* CuB2S4O16 in P-1, triclinic: r²SCAN ratio of bulk modulus to shear modulus 1.54, longitudinal sound velocity 4.50 km s⁻¹, transverse acoustic velocity 2.65 km s⁻¹, mean sound velocity vm 2.94 km s⁻¹, θD 383 K, κ_min 1.0 W/(m K)
* Pb2CsF7 in Cmmm, orthorhombic: r²SCAN 450 nm reflectance 4 %, 550 nm reflectance 2 %, 633 nm reflectance 20 %, 650 nm reflectance 24 %
* LaLiSe2 in R-3m, rhombohedral: r²SCAN+rVV10 shortest Li–Se distance 2.91 Å, shortest La–Se distance 3.00 Å
* ZnPd3Sb in P2_1/m, monoclinic: r²SCAN L* 77, CIE 1976 a* coordinate 3, CIE 1976 b* coordinate 5, C* (CIELAB color) 5
* Y3ONSe2 in C2/m, monoclinic: r²SCAN + SOC VB spin splitting 0.00 meV, valence-band linear Rashba/Dresselhaus spin-splitting coefficient 0.00 eV Å, CB spin splitting 0.00 meV, spin-splitting parameter α of the conduction band 0.00 eV Å
* Fe15Si in Pm-3m: r²SCAN unscreened plasma frequency 4.56 eV, square root of the mean-square Fermi velocity 4.26 ×10⁵ m/s, interconnect figure of merit ρλ 11.8 ×10⁻¹⁶ Ω m², degree of spin polarization of the current 47 %
* Mo2Nb2Ti3 in C2/m, monoclinic: r²SCAN bulk modulus B0 162 GPa
* VTiO3 in R-3, rhombohedral: r²SCAN+U highest spin moment in any atom-centred sphere 2.05 Bohr magnetons
* Sc5As4Te in Immm: r²SCAN stiffness coefficient c44 45.4 GPa, stiffness coefficient c55 81.7 GPa, stiffness coefficient c66 47.0 GPa
* Au2CaP4 in Fddd, orthorhombic: r²SCAN real dielectric function ε1(633 nm) 18, imaginary permittivity ε″ at 633 nm 4.6
* LiScSi2O6 in P21/c: r²SCAN shortest Si–O distance 1.60 Å, shortest Sc–O distance 2.00 Å, shortest Li–O distance 2.05 Å
* Ca4Sb2S in I-42d, tetragonal: r²SCAN+rVV10 ratio of bulk modulus to shear modulus 2.01, longitudinal sound velocity 4.30 km s⁻¹, transverse acoustic velocity 2.35 km s⁻¹, mean sound velocity vm 2.62 km s⁻¹, θD 257 K, κ_min 0.54 W/(m K)
* V4AlC2P in P-6m2: r²SCAN number of electrons in occupied 3d states per V atom 3.9, centre of gravity of the occupied V 3d states with respect to the Fermi energy -2.91 eV, number of electrons in occupied 3p states per Al atom 2.3, centre of gravity of the occupied Al 3p states with respect to the Fermi energy -3.37 eV, number of electrons in occupied 2p states per C atom 3.3, centre of gravity of the occupied C 2p states with respect to the Fermi energy -4.68 eV
* Zn3NiCa4 in Pmm2, orthorhombic: r²SCAN shortest Ni–Zn distance 2.41 Å, dNN(Zn–Zn) 2.55 Å, shortest Ca–Ni distance 2.94 Å, shortest Ca–Zn distance 3.01 Å
* Mo2Fe2Ca3O12 in P1, triclinic: r²SCAN+U average Bader volume per Ca atom 11.2 Å3, average Bader volume per Fe atom 7.5 Å3, average Bader volume per Mo atom 8.4 Å3, average Bader volume per O atom 13.2 Å3
* ReYNa2N4 in I2_12_12_1, orthorhombic: r²SCAN + SOC VB spin splitting 8 meV, CB spin splitting 0.00 meV